Simulation summary

Task: estimate the r2SCAN meta-GGA result for hexagonal Nb-Cu-Zn compound Nb2Cu3Zn (space group P63/mmc, no. 194).
Answer: atomic volume 13.9 Å^3/atom

Task: estimate the r2SCAN meta-GGA result for monoclinic V-W-Cr compound V3WCr (space group C2/m, no. 12).
Answer: imaginary part of the dielectric constant due to interband transitions at 3 eV 23 and imaginary part of the dielectric constant due to interband transitions at 5 eV 13

Task: estimate the r2SCAN meta-GGA result for rhombohedral Sr-La-Rh compound SrLa2Rh9 (space group R-3m, no. 166).
Answer: closest Rh–Rh contact distance 2.61 angstrom, first-neighbor distance r(La–Rh) 3.06 angstrom and first-neighbor distance r(Sr–Rh) 3.08 angstrom

Task: estimate the r²SCAN+rVV10 shifted to the HSE06 gap result for triclinic AuGaI3Br (space group P1, no. 1).
Answer: long-wavelength limit of the optical refractive index n_∞ 2.11, electronic contribution to the dielectric constant 4.47, real refractive index (589 nm) 2.21, static electronic birefringence 0.206, birefringence at 589 nm 0.225 and Abbe number (ν_d) 16

Task: estimate the r2SCAN meta-GGA result for orthorhombic TiNbN (titanium niobium nitride) (space group Pmmn, no. 59).
Answer: density 6.65 g/cm3

Q: What does GW (G0W0 from r²SCAN) give for Mg2C3 (space group Pnnm)?
A: The calculated band gap is 3.12 eV.

Task: estimate the r2SCAN meta-GGA result for tetragonal ordered Y3In0.5Al0.5 (space group P4/mmm, no. 123).
Answer: abs(C_Q) for Al 0.673 MHz and position of the highest-frequency peak in the aluminum NQR spectrum 0.202 MHz

Task: estimate the r2SCAN meta-GGA result for HfTiMoAl (space group P4mm).
Answer: atomic volume 17.4 Å^3/atom